First-principles data

* zinc-blende CdTe (F-43m), As on Te's site next to interstitial H, charge 0, atom: Te with 4 Cd at 2.78 to 2.86 Å, 3.8 Å from the defect: r2SCAN ΔSCF (remark: such values missed their lab check, which had only other elements) core-level Te 3d binding-energy shift (relative to the perfect crystal) 0.13 eV, initial-state part of the Te 3d shift (relative to the perfect crystal) 0.13 eV, final-state (screening) part of the Te 3d shift (relative to the perfect crystal) 0.00 eV
* zinc-blende gallium(III) phosphide, zinc atom occupying a gallium lattice site complexed with a tellurium atom occupying a phosphorus lattice site, charge 0, atom: Te with 3 Ga at 2.61 Å and 1 Zn at 2.65 Å, part of the defect: PBEsol ΔSCF on r2SCAN geometries (remark: such values missed their lab check, which had only other elements; one k-point can split like atoms by about 0.3 eV) core-level Te 3d binding-energy shift (relative to Te on P's site at charge +1) -0.48 eV